C20S2F14 (C2/m) was studied in r2SCAN+rVV10, where its average C Bader charge equals 0.43 e, its average S Bader charge equals 0.34 e and its average F Bader charge equals -0.67 e.

monoclinic KAcSiS4 (P21/m, no. 11) was studied in r2SCAN+rVV10, where its average K Bader charge equals 0.85 e, its average Ac Bader charge equals 2.10 e, its average Si Bader charge equals 2.70 e and its average S Bader charge equals -1.41 e.

orthorhombic Sr2Pt2In (Immm, no. 71) was studied in r2SCAN, where its average Sr Bader charge equals 1.34 e, its average Pt Bader charge equals -1.36 e and its average In Bader charge equals 0.03 e.

triclinic C6H11O5N (P1, no. 1) was studied in r2SCAN+rVV10, where its average C Bader charge equals 0.65 e, its average H Bader charge equals 0.31 e, its average O Bader charge equals -1.23 e and its average N Bader charge equals -1.12 e.

monoclinic Hg3GaBr (C2, no. 5) was studied in r2SCAN+rVV10, where its average Hg Bader charge equals -0.02 e, its average Ga Bader charge equals 0.63 e and its average Br Bader charge equals -0.58 e.

Within r2SCAN, tetragonal BaAg4In2 (I4/mcm, no. 140) is found to have an average Ba Bader charge of 1.26 e, an average Ag Bader charge of -0.38 e and an average In Bader charge of 0.13 e.

tetragonal CaAg4In6 (I-42m, no. 121) was studied in r2SCAN, where its average Ca Bader charge equals 1.40 e, its average Ag Bader charge equals -0.53 e and its average In Bader charge equals 0.12 e.

monoclinic Ba8FeNb6O24 (C2/m, no. 12) was studied in r2SCAN+U, where its average Ba Bader charge equals 1.60 e, its average Fe Bader charge equals 1.52 e, its average Nb Bader charge equals 2.79 e and its average O Bader charge equals -1.30 e.